DFT results

With rev-vdW-DF2, we obtain for atomic O adsorbed on Mo(110) precovered with 1.7 PhEt per nm² (1.75 nm² cell, PhEt: ethylbenzene) (remark: the search may have missed a lower arrangement of the layer) a net atoms-in-molecules (AIM) charge of the adsorbate of -1.10 e, a change in surface work function after adsorption of 0.01 eV and a highest adsorbate normal-mode frequency (harmonic approximation) of 478 1/cm.
With rev-vdW-DF2, we obtain for Ru(cyclo[CH2CHCHCHCHCH]) adsorbed on Al-terminated RuAl(100) a net atoms-in-molecules (AIM) charge of the adsorbate of -1.81 e, a work function shift on adsorption at 1 adsorbate per 1.07 nm² of 0.14 eV and a highest adsorbate normal-mode frequency (harmonic approximation) of 3111 1/cm.
With rev-vdW-DF2, we obtain for COH adsorbed on Ru(10-11) a net atoms-in-molecules (AIM) charge of the adsorbate of -0.50 e, a work function shift on adsorption at 1 adsorbate per 0.93 nm² of -0.18 eV and a highest adsorbate normal-mode frequency (harmonic approximation) of 3541 1/cm.
Calculations on SiMeCl3 adsorbed on bare Ir(111) (intact molecule, surface coverage 0.98 nm^-2) with r2SCAN+rVV10 (remark: at best metastable, as a reacted form is lower in r2SCAN+rVV10) yield a net QTAIM charge of the adsorbate of 0.03 e and a Φ(with adsorbate) − Φ(without adsorbate) of -0.60 eV.
With r2SCAN+rVV10, we obtain for HBr on NH-terminated θ-TaN(0001), a complete NH layer occupying the next N sites (intact molecule, surface coverage 1.12 nm^-2) (remark: an idealized termination; at best metastable, as a reacted form is lower in r2SCAN+rVV10) a net QTAIM charge of the adsorbate of -0.06 e and a Φ(with adsorbate) − Φ(without adsorbate) of 0.69 eV.
Calculations on Ni(CO)$_4$ on unpassivated NiSi(010) in Pnma notation (short axis = b) (intact molecule, surface coverage 0.89 nm^-2) with r2SCAN+rVV10 (remark: partly dissociated, with a bond stretched by over 18%; the thin slab distorts; the surface is metastable, as it has a lower form; at best metastable, as a reacted form is lower in r2SCAN+rVV10) yield a net QTAIM charge of the adsorbate of -0.89 e and a Φ(with adsorbate) − Φ(without adsorbate) of 0.16 eV.
With rev-vdW-DF2, we obtain for adsorbed CHC on silicon-terminated MoSi$_2$(10-11) (hexagonal polymorph) a net atoms-in-molecules (AIM) charge of the adsorbate of -2.31 e, a work function shift on adsorption at 1 adsorbate per 1.07 nm² of -0.11 eV and a highest adsorbate normal-mode frequency (harmonic approximation) of 3006 1/cm.
Calculations on CHCCHCHCCHO on W(110) with rev-vdW-DF2 yield a net atoms-in-molecules (AIM) charge of the adsorbate of -2.56 e, a work function shift on adsorption at 1 adsorbate per 1.14 nm² of -0.58 eV and a highest adsorbate normal-mode frequency (harmonic approximation) of 3029 1/cm.